Calculated properties

trigonal O2 Ti1 (space group P3_121) by GGA-PBE → unit-cell edge length a 5.756 angstrom, c-axis lattice parameter 6.326 angstrom, calculated density 2.192 g/cm3, average nearest-neighbour interatomic distance 1.822 angstrom, shortest Ti nearest-neighbor distance 1.822 angstrom [expt.: O2 Ti1 (phase not stated): density 4.1 g/cm³]